Crystal, Symmetry, System, Method, Density of electronic states g(E) within roughly 0.2 eV on either side of the Fermi level [states/eV per atom]
HgCd2O3(10-10) surface, R-3m, d_slab = 4.9 Å, r²SCAN+D4, 0.213